First-principles data

We ran r2SCAN on HSE06 geometries on interstitial N in wurtzite GaN in P63mc (charge +2, spin 1/2, about C1 symmetry, nucleus: Ga with 4 N at 1.87 to 2.12 Å, 2.12 Å from the atom with the most spin) and found that its ⁶⁹Ga quadrupolar coupling constant C$_Q$ is 86.5 MHz and its net spin within the atom's Voronoi cell is 0.002 electrons.
When a gallium-site vacancy paired with a nitrogen dopant on an oxygen site ($\mathrm{V_{Ga}}$–$\mathrm{N_{O}}$) in β-Ga$_2$O$_3$ (charge -1, spin 1/2, on the Ga site with 4 O at a mean 1.84 Å and the O site with 3 Ga at a mean 1.87 Å, about C1 symmetry, nucleus: Ga with 6 O at 1.93 to 2.05 Å, 2.9 Å from the atom with the most spin) is calculated with PBEsol on HSE06 geometries (remark: this charge is never the stable one), the ⁶⁹Ga quadrupolar coupling constant C$_Q$ is -6.75 MHz and the net spin within the atom's Voronoi cell is 0.005 electrons.
When an oxygen-site vacancy paired with an indium-site vacancy ($\mathrm{V_{O}}$–$\mathrm{V_{In}}$) in monoclinic InGaZnO$_4$ in P2/m (Ga and Zn ordered in rows, charge 0, spin 1/2, on the In site with 6 O at a mean 2.19 Å and the O site with 3 In and 1 Zn at a mean 2.12 Å, about Cs symmetry, nucleus: Ga with 5 O at 1.87 to 2.17 Å, 4.81 Å from the atom with the most spin, mean of 2 alike) is calculated with r2SCAN on HSE06 geometries, the ⁶⁹Ga quadrupolar coupling constant C$_Q$ is 8.22 MHz and the net spin within the atom's Voronoi cell is 0.000 electrons.